Task: estimate the ωB97M-V//r²SCAN+rVV10 result for trisilylamine adsorbed on Si(110), with one H on each top Si atom (non-dissociative adsorption, θ = 0.80 nm⁻²) (remark: not checked against measurements).
Answer: adsorption energy (negative if bound) -0.48 eV

Q: What does r²SCAN+rVV10//rev-vdW-DF2 give for Ru(CH3)Cp(CO)2 adsorbed on Ru(0001) precovered with 10.1 H per nm² (1.59 nm² cell) (remark: the same calculation in rev-vdW-DF2 missed its lab check on clean surfaces; the search may have missed a lower arrangement of the layer)?
A: The adsorption energy E_ads (negative = bound) is -2.97 eV.